{"compound": "CCl₄", "space_group": "I4̄2m", "method": "HSE06+D3", "onset energy of strong light absorption (abs. coeff. 10/μm) [eV]": 7.425, "589 nm reflectivity [%]": 5.573, "n(589 nm)": 1.618, "imaginary part of the refractive index at 589 nm": 0.000, "n(193 nm)": 1.881, "imaginary part of the refractive index at 193 nm": 0.015}
{"compound": "lithium silver chromium oxide LiAgCrO₄", "space_group": "I4̄", "system": "uniaxial [001] strain of +2.4%", "method": "r2SCAN", "onset energy of strong light absorption (abs. coeff. 10/μm) [eV]": 1.977, "589 nm reflectivity [%]": 29.45, "n(589 nm)": 3.136, "imaginary part of the refractive index at 589 nm": 0.821, "n(193 nm)": 1.796, "imaginary part of the refractive index at 193 nm": 0.958}
{"compound": "potassium niobium oxide KNbO₃", "space_group": "Pm3̄m", "method": "rSCAN", "onset energy of strong light absorption (abs. coeff. 10/μm) [eV]": 2.826, "589 nm reflectivity [%]": 20.04, "n(589 nm)": 2.621, "imaginary part of the refractive index at 589 nm": 0.000, "n(193 nm)": 1.168, "imaginary part of the refractive index at 193 nm": 0.275, "expt.": "KNbO3 (Amm2): refractive index 2.33 (at 633 nm)"}
{"compound": "ordered GdTa₀.₅Nb₀.₅O₄", "space_group": "P2", "method": "HSE06", "onset energy of strong light absorption (abs. coeff. 10/μm) [eV]": 5.928, "589 nm reflectivity [%]": 13.64, "n(589 nm)": 2.171, "imaginary part of the refractive index at 589 nm": 0.000, "n(193 nm)": 2.969, "imaginary part of the refractive index at 193 nm": 0.626}
{"compound": "CaHfPb2O6", "space_group": "F-43m", "method": "HSE06", "onset energy of strong light absorption (abs. coeff. 10/μm) [eV]": 5.016, "589 nm reflectivity [%]": 13.39, "n(589 nm)": 2.154, "imaginary part of the refractive index at 589 nm": 0.000, "n(193 nm)": 2.171, "imaginary part of the refractive index at 193 nm": 1.261}
{"compound": "TiGeO4", "space_group": "I-4", "system": "on the lattice of SiGeO4", "method": "GW (G0W0 from HSE06)", "onset energy of strong light absorption (abs. coeff. 10/μm) [eV]": 8.300, "589 nm reflectivity [%]": 6.153, "n(589 nm)": 1.660, "imaginary part of the refractive index at 589 nm": 0.000, "n(193 nm)": 1.867, "imaginary part of the refractive index at 193 nm": 0.000}
{"compound": "HfTiFe3Sb2", "space_group": "R3m", "method": "r2SCAN", "onset energy of strong light absorption (abs. coeff. 10/μm) [eV]": 1.194, "589 nm reflectivity [%]": 51.98, "n(589 nm)": 4.721, "n(193 nm)": 2.056, "imaginary part of the refractive index at 193 nm": 2.204}
{"compound": "PSeCl", "space_group": "P21/m", "system": "on the lattice of AsSeCl", "method": "HSEsol", "onset energy of strong light absorption (abs. coeff. 10/μm) [eV]": 2.335, "589 nm reflectivity [%]": 34.05, "n(589 nm)": 3.782, "imaginary part of the refractive index at 589 nm": 0.269, "n(193 nm)": 1.091, "imaginary part of the refractive index at 193 nm": 1.923}
{"compound": "MgGeIn2O5", "space_group": "P3m1", "method": "HSE06", "onset energy of strong light absorption (abs. coeff. 10/μm) [eV]": 3.808, "589 nm reflectivity [%]": 16.31, "n(589 nm)": 2.355, "imaginary part of the refractive index at 589 nm": 0.000, "n(193 nm)": 2.126, "imaginary part of the refractive index at 193 nm": 1.426}
{"compound": "rubidium potassium cadmium oxide RbKCdO₂", "space_group": "I4mm", "system": "+3% (001) biaxial strain, out-of-plane dimension fixed", "method": "HSE06", "onset energy of strong light absorption (abs. coeff. 10/μm) [eV]": 4.190, "589 nm reflectivity [%]": 7.496, "n(589 nm)": 1.754, "imaginary part of the refractive index at 589 nm": 0.000, "n(193 nm)": 1.474, "imaginary part of the refractive index at 193 nm": 1.254}
{"compound": "chalcopyrite AgGaS₂", "space_group": "I4̄2d", "system": "(100) plane strained biaxially by +3.6%", "method": "r2SCAN0", "onset energy of strong light absorption (abs. coeff. 10/μm) [eV]": 4.133, "589 nm reflectivity [%]": 16.70, "n(589 nm)": 2.382, "imaginary part of the refractive index at 589 nm": 0.000, "n(193 nm)": 2.740, "imaginary part of the refractive index at 193 nm": 0.991, "expt.": "unstrained AgGaS2 (chalcopyrite, I-42d): refractive index 2.4"}
{"compound": "MgLi₂SiS₄", "space_group": "P1", "method": "HSE06", "onset energy of strong light absorption (abs. coeff. 10/μm) [eV]": 4.749, "589 nm reflectivity [%]": 13.92, "n(589 nm)": 2.190, "imaginary part of the refractive index at 589 nm": 0.000, "n(193 nm)": 2.874, "imaginary part of the refractive index at 193 nm": 1.281}